DFT results

Ag (P-3m1)
functional: r²SCAN+rVV10
net magnetization: 0.00 μ_B/atom

Mg3Ta2Mo2Si2N10 (P-3m1)
functional: r²SCAN
site magnetic moment (max.): 0.28 μ_B
saturation magnetization: 0.00 T
modulus of the electron spin polarization P(EF): 0.00 %
min(E_non-FM) − EFM: -32 meV per magnetic atom